rSCAN predicts that Cd₂HgPbSTe₃ (space group Pm, #6) (remark: doubtful: the cell and its end members may not have kept one structure) has a Cd₃HgSTe₃–Pb₃HgSTe₃ mixing energy (Pm endmembers as reference) of 17.72 meV atom⁻¹.